Computed values

When YScP2O8 in I-4m2 is calculated with DFT-LDA, the bulk modulus is 173 GPa. We ran MACE-MPA-0 (machine-learned potential) on rock-salt LaSe and found that its bulk modulus is 67 GPa. Experimentally, LaSe (Fm-3m) has a bulk modulus of 74 GPa. We ran DFT (PBEsol) on PbTa2O6 in P-31m and found that its bulk modulus is 104 GPa. When TaSiC2 in P3m1 is calculated with DFT (PBEsol), the bulk modulus is 208 GPa. When CuZnP in F-43m is calculated with DFT (PBEsol), the bulk modulus is 111 GPa. When NiCuSn in P3m1 is calculated with r2SCAN meta-GGA, the bulk modulus is 104 GPa. When In4SbN3 in P-43m is calculated with DFT (PBEsol), the bulk modulus is 93 GPa. When ZrNbSi in P3m1 is calculated with DFT (PBEsol), the bulk modulus is 128 GPa. We ran DFT (PBEsol) on BeTe in F-43m (+0.5% uniaxial strain along [111]) and found that its bulk modulus is 60 GPa. In experiments on unstrained BeTe (F-43m), the bulk modulus is 66.8 GPa. We ran DFT (PBEsol) on NaAgBr2 in P4/mmm and found that its bulk modulus is 36 GPa. When Hf2VCN2 in P3m1 is calculated with PET-OMat-S (machine-learned potential), the bulk modulus is 240 GPa. We ran PET-OMAD-S (machine-learned potential) on AgAl in R-3m and found that its bulk modulus is 97 GPa. We ran DFT (PBEsol) on TaMo3 in P4/mmm and found that its bulk modulus is 264 GPa. We ran DFT-LDA on WRu2Al in Fm-3m and found that its bulk modulus is 293 GPa. We ran DFT (PBEsol) on VAs in P6_3/mmc and found that its bulk modulus is 159 GPa. When MoSiAs in P4/nmm is calculated with DFT (PBEsol), the bulk modulus is 178 GPa.